Simulation summary

At the r²SCAN with a full core hole level, an O atom (neighbours Ga at 1.92 Å (which has 4 O), Ga at 1.94 Å (4 O), Zn at 2.00 Å (3 O), Zn at 2.34 Å (4 O); 2.68 Å from the defect) at an O vacancy (charge 0; the missing O was bonded to 2 In and 2 Zn; nearest metals In at 1.7 Å, Zn at 1.9 Å, In at 2.1 Å, Zn at 2.1 Å and Ga at 3.4 Å) in low-density non-crystalline InGaZnO$_{4}$ (mass density 5.24 g/cm³) (remark: such values missed their lab check; a learned potential made the glass) shows an E$_{onset}$(with defect) − E$_{onset}$(without defect) for the same atom's O K-edge absorption of -0.15 eV and a shift in the center of gravity of the O K-edge absorption relative to the same atom without the defect of -0.25 eV.
At the r²SCAN with a full core hole level, an O atom (neighbours In at 2.06 Å (which has 4 O), In at 2.07 Å (5 O), In at 2.17 Å (5 O); 2.08 Å from the defect) at an O vacancy (charge +2; the missing O was bonded to 2 In and 1 Ga; nearest metals In at 2.3 Å, In at 2.4 Å, Ga at 2.6 Å, Zn at 3.4 Å and Ga at 3.5 Å) in amorphous 3:1:2 indium-gallium-zinc oxide (remark: such values missed their lab check; a learned potential made the glass) shows an E$_{onset}$(with defect) − E$_{onset}$(without defect) for the same atom's O K-edge absorption of -0.76 eV and a shift in the center of gravity of the O K-edge absorption relative to the same atom without the defect of 0.12 eV.